* pseudomorphic Ni film on V(100): rev-vdW-DF2 (remark: the same calculation in r2SCAN+rVV10 missed its lab check on wetting) ΔEf (ML 1) per atom vs. unstrained bulk metal, negative for wetting -0.54 eV, energy change per atom on transferring metal from its unstrained bulk to monolayer 2 0.05 eV, energy change per atom on transferring metal from its unstrained bulk to monolayer 3 0.18 eV, surface energy change Δγ at 1 ML, with the film metal referenced to its bulk -0.97 J m-2, energy per film atom to move the first monolayer from on top of the substrate to just below its top layer 0.60 eV
* amorphous Si3N4 surface with 4.3 F/nm² and 4.3 NH/nm², etch step (*N)3SiF + HF(g) → (*N)2SiF2 + *NH (HF breaking the Si-N back bond), at the Si that starts bonded to F at 1.58, N at 1.73, N at 1.77 and N at 1.80 Å, whose 1.80 Å bond breaks, 1.16 nm² cell: r2SCAN+rVV10 (remark: one patch of a glass that a learned potential made; one site of one small amorphous model; the surface is metastable, as it has a lower form) highest occupied orbital energy of the initial slab on the absolute vacuum scale -6.24 eV, slab LUMO energy vs. vacuum before the reaction step -2.20 eV, out-of-plane dipole change per cell at the transition state (relative to the surface before reaction, positive outwards) -0.19 e Å, Hirshfeld charge on the reacting N atom at the transition state -0.30 e